Task: estimate the rev-vdW-DF2 result for CH<sub>3</sub>CCHC adsorbed on the Co(0001) surface.
Answer: closest C(ads)–Co(surf) contact 1.83 angstrom, longest C-C bond length in the adsorbate 1.52 angstrom and longest C-H bond length in the adsorbate 1.12 angstrom

Task: estimate the rev-vdW-DF2 result for chain-C6 adsorbed on Co/Si-terminated CoSi(100) (chain-C6: a chain of bare carbon atoms).
Answer: closest C(ads)–Co(surf) contact 1.82 angstrom, closest C(ads)–Si(surf) contact 1.85 angstrom and longest C-C bond length in the adsorbate 1.33 angstrom

Q: What does rev-vdW-DF2 give for CH<sub>3</sub>NHC adsorbed on the Al/Co termination of CoAl(110)?
A: The closest C(ads)–Co(surf) contact is 1.85 angstrom, the closest C(ads)–Al(surf) contact is 2.44 angstrom, the longest C-N bond length in the adsorbate is 1.46 angstrom, the d_N–H of the adsorbed species is 1.02 angstrom and the d_C–H of the adsorbed species is 1.10 angstrom.

Task: estimate the rev-vdW-DF2 result for CpH adsorbed on Co/Si-terminated CoSi2(110).
Answer: closest C(ads)–Co(surf) contact 2.11 angstrom, closest C(ads)–Si(surf) contact 1.97 angstrom and longest C-C bond length in the adsorbate 1.55 angstrom